Calculated properties

- tetragonal VPd12Ag3 (P4/mmm), neutral Va_Pd center (site 2 of 5), 32-atom cell: r²SCAN mean outward shift of the defect site's first shell of neighbours -0.019 Å, largest shift of a host atom 0.029 Å
- trigonal MgCd3Hg2Te6 (P3m1), In_Cd center (site 1 of 3), 1 in 9: PET-OMat-S (machine-learned potential) substitution energy 0.41 eV
- orthorhombic RbC (Pnma), (010) slab, 11.7 Å film: r²SCAN electron affinity 0.47 eV
- rhombohedral Rh2Co5 (R-3m), (11-20) slab, 6.4 Å film: r²SCAN surface energy 2.35 J/m²
- SnPtO4 (I41md), Fe substituting for Pt, 25% Fe: GGA-PBEsol net spin moment of the cell 2 μB, largest spin moment on one atom 1.559 μB
- monoclinic BaLaAgS3 (C2/m), neutral V_Ag center, 36-atom cell: HSE calculated gap between filled and empty levels 0.000 eV
- hexagonal Y3IrPd2Al3 (P-62m), (10-10) slab, 12.1 Å film: r²SCAN mean distance to the nearest neighbour 2.700 Å, distance between the film's outermost nuclei 10.83 Å, shortest distance between two atoms 2.592 Å
- hexagonal La3TiAlS7 (P6_3), Si_Al center, 1 in 4: HSE net spin moment of the cell 7 μB, largest spin moment on one atom 1.506 μB
- orthorhombic ordered Mg0.5Zn1.5Ga (Immm), Sn_Mg center, 1 in 6: r2SCAN+rVV10 density of states within about 0.4 eV of the Fermi level 0.278 states/eV per atom
- RbLiO (Pnma), (110) surface, 9.2 Å film: GGA-PBEsol electron affinity 1.17 eV
- monoclinic AgCrTiS4 (P2), In_Ti center (site 2 of 2), 1 in 4: GGA-PBEsol net spin moment of the cell 11 μB, largest spin moment on one atom 2.542 μB
- tetragonal CaCuBi (P4/nmm): r²SCAN volume 24.4 Å³ per atom
- rhombohedral Ti4Mo3 (R-3m): vdW-DF3-opt1 calculated band gap 0.00 eV
- orthorhombic silicon mononitride (Pnnm): HSE lattice constant a 4.780 Å, lattice constant b 7.220 Å, lattice constant c 2.879 Å, density 2.814 g/cm³, mean distance to the nearest neighbour 1.735 Å, mean distance from N to its 3 nearest neighbours 1.738 Å [observed: SiN (phase not stated): density 3.17 g/cm³ (silicocyanogen, (Si2N2)x)]
- Zr4CSb2As, (11-20) slab, about 7 Å thick: GGA-PBEsol calculated band gap 0.00 eV
- KAg3CdC6N6 (P312), neutral N vacancy, 34-atom cell: DFT-LDA calculated widest gap near the Fermi level 0.800 eV, calculated gap between filled and empty levels 0.299 eV